Simulation summary

When SrEu(CN2)Br2 (space group Cm) is calculated with DFT-r2SCAN, the average partial charge on strontium by Bader partitioning is 1.61 e, the average partial charge on europium by Bader partitioning is 1.58 e, the average partial charge on carbon by Bader partitioning is 1.71 e, the average partial charge on nitrogen by Bader partitioning is -1.66 e and the average partial charge on bromine by Bader partitioning is -0.79 e.
When Mg4InGa2 (space group P1) is calculated with DFT-r2SCAN, the average partial charge on magnesium by Bader partitioning is 1.45 e, the average partial charge on indium by Bader partitioning is -1.86 e and the average partial charge on gallium by Bader partitioning is -1.96 e.